The (Ca_Hf + W_Hf) complex in monoclinic HfO2 (charge 0, atom: W with 7 O at 1.83 to 2.23 Å, part of the defect) was studied in PBEsol ΔSCF on r2SCAN geometries (remark: such values missed their lab check, which had only other elements), where its core-level W 4f binding-energy shift (relative to W on Hf's site at charge +2) equals -0.52 eV.
Within r2SCAN ΔSCF, C on S's site next to W on Mo's site in 2H-MoS2 [P63/mmc] (2H polytype, at the measured lattice, charge 0, atom: W with 1 C at 2.02 Å and 5 S at 2.40 to 2.44 Å, part of the defect) (remark: such values missed their lab check, which had only other elements) is found to have a core-level W 4f binding-energy shift (relative to W on Mo's site at charge 0) of -0.17 eV, an initial-state part of the W 4f shift (relative to W on Mo's site at charge 0) of -0.20 eV and a final-state (screening) part of the W 4f shift (relative to W on Mo's site at charge 0) of 0.03 eV.